Calculated properties

r2SCAN+rVV10 shifted to the HSE06 gap predicts that KNaPuCl6 (P-31c) has a refractive index at 589 nm (E ⊥ c) of 1.72 and a n_c(589 nm) of 1.69. DFT-r2SCAN predicts that YCuGe2 (P2_1/m) has a Cu–Ge nearest-neighbor distance of 2.44 Å, a NN Ge–Ge separation of 2.50 Å and an Y–Ge nearest-neighbor distance of 2.93 Å. DFT-r2SCAN predicts that Y8CuSe7 (Fm-3m) has a principal component of the electric field gradient at the copper site of 0.00 ×10²¹ V/m². DFT-r2SCAN gives TiTaMoRu (P4mm) an atomic volume of 15.6 Å3/atom. r2SCAN+rVV10 gives C14H26CdN2O12 (P-1) an atomic volume of 8.9 Å3/atom. r2SCAN+SOC predicts that Fe13Ge3 (Pm-3m) has a μ₀M_spin of 2.03 T. r2SCAN+rVV10 predicts that K4La3BiS8 (R-3m) has a Bi–S nearest-neighbor distance of 2.87 Å, a La–S nearest-neighbor distance of 2.89 Å and a K–S nearest-neighbor distance of 3.20 Å. DFT-HSE06 gives Sr2SnSbP (P2_1/m) a calculated band gap E_g of 0.88 eV. r2SCAN+U gives Rb3Y3PuO8 (R-3m) a principal component of the electric field gradient at the rubidium site of -10.4 ×10²¹ V/m², a η_Q(Rb) of 0.43, a Rb quadrupolar coupling magnitude of 33.6 MHz, a Rb NQR frequency ν_NQR (highest line) of 17.3 MHz, a principal component of the electric field gradient at the yttrium site of 10.3 ×10²¹ V/m² and a η_Q(Y) of 0.04. DFT-r2SCAN predicts that SrYNi2As2 (P-3m1) has an interband ε_2 at 0.5 eV of 23, an interband ε_2 at 0.75 eV of 25, an interband ε_2 at 1 eV of 23, an interband ε_2 at 1.25 eV of 14, an interband ε_2 at 1.5 eV of 9.7 and an interband ε_2 at 2 eV of 12. DFT-r2SCAN predicts that LiAgPdCl6 (P42nm) has a convex hull distance ΔE_hull of 37 meV per atom, a crystal binding energy relative to isolated atoms of 2.72 eV/atom and a crystal density of 3.59 g/cm3. DFT-HSE06 predicts that InAlSb2 (I-42d) has a calculated E_g^dir of 1.33 eV, a calculated band-gap energy (incl. SOC) of 1.10 eV and a calculated lowest direct energy gap with spin–orbit effects of 1.10 eV.